Calculated properties

Formula & Space group & Case & Theory & r2SCAN+vdW rms vibrational amplitude of Ag per Cartesian direction at 298 K [Å] \\
\hline
Ag$_7$CuI$_8$ & F$\bar{4}$3m & element: Ag & r2SCAN+rVV10, harmonic & 0.287 \\
Ag$_3$CuI$_4$ & P$\bar{4}$3m & element: Ag & r2SCAN+rVV10, harmonic & 0.246 \\
Ag$_4$CuI$_5$ & I$\bar{4}$ & element: Ag & r2SCAN+rVV10, harmonic & 0.266 \\